Mg3Zn2Se2Te3 [R3m], +1% biaxial strain in the (10-10) plane by DFT-r2SCAN -> strain-induced change in total energy 1.406 meV atom⁻¹, mean in-plane stress σ∥ (positive = tensile) 0.774 GPa
B5Bi2As2Sb [R3m], -1% biaxial strain in the (0001) plane by DFT-r2SCAN -> strain-induced change in total energy 2.904 meV atom⁻¹, mean in-plane stress σ∥ (positive = tensile) -2.747 GPa
ordered CdS0.8Se0.2 [Cm], +1.5% uniaxial strain along [010] by DFT-PBEsol -> strain-induced change in total energy 0.860 meV atom⁻¹, σ_uniaxial (tensile > 0) 0.727 GPa
TiAg3 [P63/mmc], -2% biaxial strain in the (0001) plane by DFT-r2SCAN (remark: doubtful) -> strain-induced change in total energy 10.26 meV atom⁻¹, mean in-plane stress σ∥ (positive = tensile) -4.893 GPa
Ni2AgCuIn2 [P3m1], -3% biaxial strain in the (11-20) plane by DFT-r2SCAN (remark: doubtful) -> strain-induced change in total energy 17.29 meV atom⁻¹
GaBAs2 [R3m], -0.5% biaxial strain in the (10-10) plane by PET-OMat-S (machine-learned potential) -> strain-induced change in total energy 0.599 meV atom⁻¹, mean in-plane stress σ∥ (positive = tensile) -1.004 GPa
Ba4Zr3PbO12 [Im-3m], +0.8% uniaxial strain along [111] by SevenNet-l3i5 (machine-learned potential) -> strain-induced change in total energy 0.584 meV atom⁻¹, σ_uniaxial (tensile > 0) 1.500 GPa
ordered In0.4Al0.6As0.6P0.4 [R3m], -0.5% biaxial strain in the (0001) plane by DFT-r2SCAN -> strain-induced change in total energy 0.604 meV atom⁻¹, mean in-plane stress σ∥ (positive = tensile) -0.813 GPa